* amorphous form of InGaZnO4, Zn atom (bonded to 4 O; 3.22 Å from the defect) at an O vacancy holding one H (charge -1; as H on metal; the missing O was bonded to 1 In, 1 Ga and 2 Zn; nearest metals Ga at 1.7 Å, Zn at 2.0 Å, Zn at 2.4 Å, In at 3.1 Å and Ga at 3.2 Å): DFT-r2SCAN (remark: such values missed their lab check; a learned potential made the glass; it may ionize in a larger cell; metals trap two of the electrons, and in HSE06 such forms are almost never as stable as charge +1) quadrupole coupling C_Q of ⁶⁷Zn 21.5 MHz, field-gradient asymmetry η 0.80